First-principles data

## Ag2GaInSSe3 [P1, No. 1]
hybrid DFT (HSE06) results
formation energy per atom: -0.57 eV/atom